Calculated properties

r²SCAN gives intermetallic Mg5Pt3 in Cmmm, orthorhombic (remark: doubtful) a lattice constant a of 7.022 Å.

r2SCAN+D3(BJ) gives C6H3F5O3Se in P-1, triclinic (at a pressure of 0.5 GPa) a lattice constant a of 4.599 Å, a crystal density of 2.519 g/cm³, a mean distance to the closest neighbouring atom of 1.278 Å, a shortest center-to-vertex distance in the Se coordination polyhedron of 1.655 Å, a first-shell Se bond distance (max.) of 1.962 Å and a ΔV/V0 of -2.905 %.

rVV10 gives C2F2O4Xe in C2/m, monoclinic (at a pressure of 1 GPa) a lattice constant a of 6.159 Å, a cell length b of 9.782 Å, a lattice constant c of 4.688 Å, a crystal density of 3.030 g/cm³, a mean distance to the closest neighbouring atom of 1.467 Å and a shortest center-to-vertex distance in the F coordination polyhedron of 2.056 Å.

r²SCAN gives intermetallic CoNi2Ga3 in P4/mmm, tetragonal a lattice constant a of 2.813 Å, a lattice constant c of 8.937 Å, a crystal density of 9.050 g/cm³ and a mean distance to the closest neighbouring atom of 2.480 Å.

r2SCAN+rVV10 predicts that Mo3Se2Te6Ti in P3m1, trigonal ((0001) plane strained biaxially by -1%) has a lattice constant a of 3.497 Å, a lattice constant c of 27.83 Å, a crystal density of 7.096 g/cm³, a mean distance to the closest neighbouring atom of 2.664 Å, a shortest center-to-vertex distance in the Ti coordination polyhedron of 2.525 Å and a first-shell Ti bond distance (max.) of 2.778 Å.

HSE gives AgFPbSe in P4/nmm, tetragonal a lattice constant a of 4.147 Å, a lattice constant c of 9.494 Å, a crystal density of 8.402 g/cm³, a mean distance to the closest neighbouring atom of 2.667 Å, a shortest center-to-vertex distance in the F coordination polyhedron of 2.557 Å and a first-shell F bond distance (max.) of 2.557 Å.

GGA-PBEsol gives intermetallic CrPd8 in I4/mmm, tetragonal (AFM, alternating (001) planes) a lattice constant a of 8.187 Å, a lattice constant c of 3.847 Å, a crystal density of 11.64 g/cm³ and a mean distance to the closest neighbouring atom of 2.688 Å.

r²SCAN predicts that In4Al3As4P3 in R3m has a lattice constant a of 4.122 Å, a lattice constant c of 70.94 Å, a crystal density of 4.451 g/cm³, a mean distance to the closest neighbouring atom of 2.496 Å, a shortest center-to-vertex distance in the P coordination polyhedron of 2.357 Å and a first-shell P bond distance (max.) of 2.571 Å.

r²SCAN gives K4Co7O16 in P21 (remark: doubtful: two programs disagree under PBEsol) a lattice constant a of 7.737 Å.

HSE06+D3 predicts that titanium platinum sulfide (Ti3PtS8) in R-3m, rhombohedral ((0001) plane strained biaxially by +3%) has a lattice constant a of 6.963 Å, a lattice constant c of 17.70 Å, a crystal density of 3.989 g/cm³, a mean distance to the closest neighbouring atom of 2.412 Å, a shortest center-to-vertex distance in the S coordination polyhedron of 2.403 Å and a first-shell S bond distance (max.) of 2.437 Å.

r2SCAN+D3(BJ) gives C18H12N6NiS4 in P-1 (at 1 GPa) a lattice constant a of 7.165 Å, a cell length b of 8.726 Å, a lattice constant c of 9.095 Å, a crystal density of 1.748 g/cm³, a mean distance to the closest neighbouring atom of 1.208 Å and a shortest center-to-vertex distance in the C coordination polyhedron of 1.078 Å.

r²SCAN predicts that intermetallic Sr4Ni3PdIn4 in Pm, monoclinic ((010) plane strained biaxially by -2%) has a lattice constant a of 7.377 Å, a cell length b of 4.615 Å, a lattice constant c of 8.212 Å, a crystal density of 6.489 g/cm³, a mean distance to the closest neighbouring atom of 2.818 Å and a shortest center-to-vertex distance in the In coordination polyhedron of 2.637 Å.